r2SCAN predicts that vacancy-mediated calcium diffusion in CuAl2 in I4/mcm, no. 140 (substituting for Al, as a complex with a vacant Al site) has a magnetic moment of Ca in the lowest-energy state of 0 μB, a relaxation volume in the lowest-energy state of 2.6 Å³, a closest Ca-Al contact in the lowest-energy structure of 2.92 angstrom and a closest Ca-Cu contact in the lowest-energy structure of 3.20 angstrom. r2SCAN predicts that a calcium-on-silicon substitution in Ti5Si3 in P63/mcm, no. 193 has a Ca site moment, m(Ca) of 0.12 μB, a relaxation volume of 14.4 Å³, a closest Ca-Ti contact of 2.69 angstrom and a closest Ca-Si contact of 2.97 angstrom.